Computed values

According to TASK, LiBaScAs2 (I-4m2) has an electron band mass of 0.54 m₀.
At the DFT (r2SCAN) level, CaLa2Zn (P4/mmm) (-1.6% (100) biaxial strain) (remark: doubtful) shows an average v_F of 2.550 10⁵ m/s.
According to PET-MAD-S 1.6 (machine-learned potential), LaNi2As2 (I4/mmm) (+0.75% (001) biaxial strain) (remark: without LO-TO splitting) has a highest Γ-point phonon frequency of 230 cm⁻¹.
According to DFT (PBEsol), MnFe2ZnN (P4/mmm) ((110)-plane biaxial strain: +2%, cell clamped out of plane) has a softest optical mode frequency at q = 0 (negative if unstable) of 157.0 cm⁻¹.
According to B3PW91, RbLiZrF6 (P312) has a theoretical direct band gap of 9.576 eV.
At the DFT-LDA level, MgTiN2 (Pmmn) shows an E_form of -1.58 eV/atom.
Experiment gives ZnO (P63mc) a refractive index of 2.029 (at 589 nm). Experiment gives ZnO (wurtzite, P63mc) an electronic permittivity of 3.75. According to DFT (PBEsol), ZnO (F-43m) (remark: doubtful: two programs disagree under PBEsol) has an ε_∞ (isotropic average) of 7.042 and a long-wavelength index of refraction (isotropic average) of 2.654.
According to PBEsol+SOC, BaVNiP2 (I-4m2) has a magnetic moment of 0.19 μB/atom.